compound & symmetry & system & method & formation energy [eV] \\
\hline
CdIn4Sb4S & R3m, no. 160 & point defect V_{S}×, at the S-rich extreme & r2SCAN+rVV10 & 2.3 \\
NaZr8TaC8Sb2 & P3m1, no. 156 & point defect V_{Na}×, at the Na-rich extreme & r2SCAN meta-GGA & -0.1 \\
Ni4Cu4GaAl7 & P4/mmm, no. 123 & point defect V_{Cu}×, at the Cu-rich extreme & r2SCAN meta-GGA & 0.1 \\
Na2ZrTeO6 & R3 & neutral O vacancy, O-rich & r2SCAN meta-GGA & 3.2 \\
Ti8Ru13Ge7 & R3m, no. 160 & point defect V_{Ti}×, at the Ti-rich extreme & r2SCAN meta-GGA & -0.6 \\
TlSr2NbO6 & P21/c & neutral O vacancy, O-rich & r2SCAN meta-GGA & 2.7 \\
Li2GaAlO4 & R-3m, no. 166 & point defect V_{Ga}×, at the Ga-rich extreme & r2SCAN meta-GGA & 9.5 \\
Al6Zr20N15 & Amm2, no. 38 & point defect V_{Al}×, at the Al-rich extreme & DFT (PBEsol) & 0.3 \\
Li6Zn6V5SbO24 & P1 & neutral O vacancy, O-rich & r2SCAN meta-GGA & 2.2 \\
K12BiNb3O16 & R3m, no. 160 & point defect V_{O}×, at the O-rich extreme & r2SCAN meta-GGA & 2.0 \\
paolovite (Pd2Sn) & - & point defect V_{Sn}×, at the Sn-rich extreme & r2SCAN meta-GGA & 1.9 \\
CuScTiSe2S2 & P4122, no. 91 & point defect V_{Cu}×, at the Cu-rich extreme & r2SCAN meta-GGA & 0.8 \\
La2CrRuO6 & P21/c, no. 14 & point defect V_{O}×, at the O-rich extreme & r2SCAN meta-GGA & 4.7 \\
TiMn2Co4Sb3 & P42/nmc, no. 137 & point defect V_{Co}×, at the Co-rich extreme & r2SCAN meta-GGA & 0.2 \\
Rb2Pd3Se4 & Fmmm, no. 69 & point defect V_{Se}×, at the Se-rich extreme & r2SCAN meta-GGA & 2.2 \\
SrNb8O14 & Pbam & neutral Nb vacancy, Nb-rich & r2SCAN meta-GGA & 3.7 \\